DFT results

| Formula | Space group | Case | Functional | Remark | Volume [Å³/atom] |
|---|---|---|---|---|---|
| Ti2VRh9 | #164 | - | PBEsol | - | 14 |
| LaCoSi | #109 | - | WC | - | 20 |
| VRu2Zn | #123 | at 12 GPa | PET-OMAD-S (machine-learned potential) | - | 12 |
| VTiCN | #160 | - | vdW-DF2 | - | 10 |
| PtAg | Fddd | - | vdW-DF3-opt1 | - | 16 |
| AuCu5In2 | I4/mmm | - | MACE-MPA-0 (machine-learned potential) | - | 15 |
| Sn3CSi | #160 | - | LDA | - | 22 |
| ScInAl2N4 | #12 | -1% (001) biaxial strain | r²SCAN | - | 10 |
| Au2TiF6 | #162 | - | HSE06 | doubtful: it relaxed to a cell whose proportions differ from the given one's by over 8% | 15 |
| ordered In0.8Ga0.2N | #166 | - | r2SCAN+D3(BJ) | - | 12 |
| HgZn3Te4 | Amm2 | - | PBEsol | - | 29 |
| B4As3N | P-43m | - | PBEsol | - | 11 |
| W2Mo4C5Si | #156 | - | PBEsol | - | 11 |
| GaB2NSb2 | #156 | - | PET-OMAD-S (machine-learned potential) | - | 16 |
| K3AgAu2Cl6 | #12 | - | r²SCAN | - | 37 |
| InGa5Sb6 | Pmm2 | - | PBEsol | - | 30 |